Computed values

r2SCAN+rVV10 run on Bi3PSe3 [P21/m] finished: field gradient Vzz (P) = -1.67 ×10²¹ V/m², field gradient's asymmetry (P) = 0.99
DFT-r2SCAN run on MgO₉Os₂Sr₃ [P3̄m1] finished: field gradient Vzz (Mg) = -0.036 ×10²¹ V/m², field gradient's asymmetry (Mg) = 0.00, quadrupole coupling size (Mg) = 0.172 MHz, highest NQR line (Mg) = 0.052 MHz
DFT-r2SCAN run on B₁₂Fr₂H₁₂ [Fm3̄] finished: field gradient Vzz (Fr) = 0.00 ×10²¹ V/m², field gradient Vzz (B) = -0.69 ×10²¹ V/m², field gradient's asymmetry (B) = 0.03, quadrupole coupling size (B) = 0.680 MHz, highest NQR line (B) = 0.340 MHz, field gradient Vzz (H) = 1.98 ×10²¹ V/m²
r2SCAN+rVV10 run on Au₅Bi₂Sb₂ [C2/m] finished: field gradient Vzz (Bi) = 7.28 ×10²¹ V/m², field gradient's asymmetry (Bi) = 0.48, quadrupole coupling size (Bi) = 74.3 MHz, highest NQR line (Bi) = 12.1 MHz, field gradient Vzz (Sb) = -12.8 ×10²¹ V/m², field gradient's asymmetry (Sb) = 0.24
DFT-r2SCAN run on Cu₄Ge₂La₃ [C2/m] finished: field gradient Vzz (Ge) = 1.72 ×10²¹ V/m², field gradient's asymmetry (Ge) = 0.01, quadrupole coupling size (Ge) = 8.14 MHz, highest NQR line (Ge) = 1.36 MHz
r2SCAN+rVV10 run on Cs₆F₄S [Cmcm] finished: field gradient Vzz (S) = -2.96 ×10²¹ V/m², field gradient's asymmetry (S) = 0.09, quadrupole coupling size (S) = 4.97 MHz, highest NQR line (S) = 2.49 MHz
r2SCAN+rVV10 run on GaSnSe3 [Cmc21] finished: field gradient Vzz (Ga) = -2.98 ×10²¹ V/m², field gradient's asymmetry (Ga) = 0.77, quadrupole coupling size (Ga) = 12.3 MHz, highest NQR line (Ga) = 6.74 MHz, field gradient Vzz (Sn) = 1.63 ×10²¹ V/m², field gradient's asymmetry (Sn) = 0.07
DFT-r2SCAN run on Mn₂Te₃ [P6₃/mcm] finished: field gradient Vzz (Mn) = -0.09 ×10²¹ V/m², field gradient's asymmetry (Mn) = 0.00, quadrupole coupling size (Mn) = 0.694 MHz, highest NQR line (Mn) = 0.208 MHz, field gradient Vzz (Te) = 12.5 ×10²¹ V/m², field gradient's asymmetry (Te) = 0.84
r2SCAN+rVV10 run on C5H5AuClOP [Fdd2] finished: field gradient Vzz (P) = -4.41 ×10²¹ V/m², field gradient's asymmetry (P) = 0.21, field gradient Vzz (O) = 14.8 ×10²¹ V/m², field gradient's asymmetry (O) = 0.67, quadrupole coupling size (O) = 9.18 MHz, highest NQR line (O) = 2.56 MHz
DFT-r2SCAN run on YZrCo8B2 [Cmmm] finished: field gradient Vzz (B) = -0.46 ×10²¹ V/m², field gradient's asymmetry (B) = 0.45, quadrupole coupling size (B) = 0.452 MHz, highest NQR line (B) = 0.234 MHz
DFT-r2SCAN run on BaRh2GeAs [I4mm] finished: field gradient Vzz (Ge) = -1.01 ×10²¹ V/m², field gradient's asymmetry (Ge) = 0.00, quadrupole coupling size (Ge) = 4.76 MHz, highest NQR line (Ge) = 0.794 MHz, field gradient Vzz (As) = -2.98 ×10²¹ V/m², field gradient's asymmetry (As) = 0.00
r2SCAN+rVV10 run on Rb3MnNp2Te6 [C2/m] finished: field gradient Vzz (Mn) = 0.33 ×10²¹ V/m², field gradient's asymmetry (Mn) = 0.49, quadrupole coupling size (Mn) = 2.64 MHz, highest NQR line (Mn) = 0.760 MHz
r2SCAN+rVV10 run on NdSbSc [I4/mmm] finished: field gradient Vzz (Sc) = -2.41 ×10²¹ V/m², field gradient's asymmetry (Sc) = 0.20, quadrupole coupling size (Sc) = 12.8 MHz, highest NQR line (Sc) = 2.74 MHz, field gradient Vzz (Sb) = 0.39 ×10²¹ V/m², field gradient's asymmetry (Sb) = 0.00
DFT-r2SCAN run on Al₂O₉P₂Rb₂ [P1̄] finished: field gradient Vzz (Rb) = 4.09 ×10²¹ V/m², field gradient's asymmetry (Rb) = 0.86, quadrupole coupling size (Rb) = 13.2 MHz, highest NQR line (Rb) = 7.37 MHz, field gradient Vzz (Al) = -2.43 ×10²¹ V/m², field gradient's asymmetry (Al) = 0.03
DFT-r2SCAN run on CuLaMnP₂ [I4̄m2] finished: field gradient Vzz (P) = -1.97 ×10²¹ V/m², field gradient's asymmetry (P) = 0.18
DFT-r2SCAN run on CoHf₆Zn₂ [P6̄2m] finished: field gradient Vzz (Co) = 10.1 ×10²¹ V/m², field gradient's asymmetry (Co) = 0.00, quadrupole coupling size (Co) = 102 MHz, highest NQR line (Co) = 21.9 MHz, field gradient Vzz (Zn) = 7.00 ×10²¹ V/m², field gradient's asymmetry (Zn) = 0.00